DFT results

hybrid DFT (HSE06) run on ordered Sn0.25Ge0.6875Si0.0625 (P3m1), neutral Ge antisite on the Sn site (site 1 of 4), 48-atom supercell, referenced to the pure elements (remark: doubtful: it includes the strain energy of another functional's geometry) finished: defect formation enthalpy ΔHf = -0.22 eV
WC run on Pd2Sn3 (0001) (P6_3/mmc), 19.5 Å thick film (remark: doubtful: it includes the strain energy of another functional's geometry) finished: surface energy per unit area = 0.96 J/m^2
DFT (r2SCAN) run on LiSr3Ru2O9 (P-3) finished: density of states within about 0.4 eV of the Fermi energy = 0.577 states/eV per atom
DFT (PBEsol) run on W4Ta7Mo5 (P-43m) finished: density of states within about 0.4 eV of the Fermi energy = 0.627 states/eV per atom, excess enthalpy over a mechanical mixture of Fm-3m WMo3 and Fm-3m WTa3 = -116.7 meV atom⁻¹
MS1 run on CrAl7 (Fm-3m), neutral He interstitial defect, 32 atoms per supercell (remark: doubtful) finished: density of states within about 0.4 eV of the Fermi energy = 0.386 states/eV per atom, electron spin polarization in an energy window around EF = 0.04 %, total spin magnetic moment of the cell = 7.927 Bohr magnetons, maximum local spin moment = 3.240 Bohr magnetons
DFT (r2SCAN) run on Ca4FeO5 (100) (I4/m), 3.7 Å thick film finished: nearest-neighbor distance averaged over all atoms = 2.159 Å, slab thickness between the outermost nuclei = 3.350 Å, minimum interatomic distance = 1.992 Å
MACE-MPA-0 (machine-learned potential) run on ordered Si0.5Ge0.25Sn0.25 (P2/m), Al-for-Si substitution (next to 1 Ge and 3 Si), 1 of 16 replaced finished: substitution energy E_sub = 0.04 eV
hybrid DFT (HSE06) run on GaAl2N3 (Cc), (010) surface, 14.1 Å film finished: surface energy per unit area = 2.21 J/m^2
DFT (r2SCAN) run on MgHf4InN2 (P-6m2), neutral Hf antisite on the In site, 32 atoms per supercell finished: density of states within about 0.4 eV of the Fermi energy = 0.472 states/eV per atom
rev-vdW-DF2 run on Mo2Ir3Rh3 (P-6m2), neutral missing Mo atom (site 2 of 2), 24-atom supercell, referenced to the pure elements (remark: doubtful: it includes the strain energy of another functional's geometry) finished: defect formation enthalpy ΔHf = 2.58 eV
PBEsol+DMFT run on LaMnGe (P4/nmm), Ga-for-Ge substitution, 1 of 8 replaced finished: highest long-lived on-site d-electron moment in the paramagnetic (PM) phase = 3.574 Bohr magnetons, largest instantaneous d-shell moment m_inst = 3.722 Bohr magnetons
MACE-MPA-0 (machine-learned potential) run on TiPt2Cu (P4/mmm) finished: heat of formation = -0.70 eV atom⁻¹
DFT (r2SCAN) run on Ca4LaY3Te7S (C2/m), middle pair finished: d_min(S–S) = 6.020 Å
SevenNet-0 (machine-learned potential) run on Ir2BiO6 (11-20) (P-31m), 5.3 Å thick film (remark: not the ground state) finished: surface energy per unit area = 0.93 J/m^2
SevenNet-0 (machine-learned potential) run on Ti2CoNi2Si4 (11-20) (P3m1), 5.8 Å thick film finished: surface energy per unit area = 1.47 J/m^2
r2SCAN+rVV10 run on Pb2CdO2I2 (C2/m), 2D sheet, layer count 2 finished: hole conductivity effective mass (directional harmonic mean) = 1.101 m_0